First-principles data

At the HSE06 level, rhombohedral B6 O18 Sc1 Sr6 Y1 (10-11) (#148) (terminated by half a plane of ScO$_2$ over O, from the bulk band edges) shows an ionization potential of 7.7 eV.
According to r2SCAN, wurtz-stannite Li$_2$CdSiS$_4$ (110) (terminated by Cd over S, from the bulk band edges) has an ionization potential of 6.2 eV.
At the HSE06 level, the (001) surface of Ti(CO3)2 (P21/c) (ending in half a plane of O over C, 2 O, Ti, 2 O, C and 2 O, from the bulk band edges) shows an ionization potential of 9.5 eV.
According to HSE06, orthorhombic Cu1 F4 K2 (110) (#64) (terminated by F over KF, from the bulk band edges) has an ionization potential of 7.2 eV.
According to HSE06, tetragonal Ba2 Ge2 O1 S6 Zn1 (201) (#113) (terminated by S over S, S and Ge, from the bulk band edges) has an ionization potential of 6.9 eV.
At the HSE06 level, triclinic Ba1 Cu2 S3 Se1 Sn1 (010) (#1) (terminated by half a plane of Ba over S, from the bulk band edges) shows an ionization potential of 4.1 eV.
According to r2SCAN, tetragonal Ag2 Cu2 O3 (101) (#141) (terminated by 2 O over AgCu$_3$, from the bulk band edges) has an ionization potential of 5.6 eV.
At the r2SCAN+rVV10 level, triclinic C$_8$H$_{11}$NO$_7$ (10-1) (#2) (terminated by H over H$_2$O, from the bulk band edges) shows an ionization potential of 5.3 eV.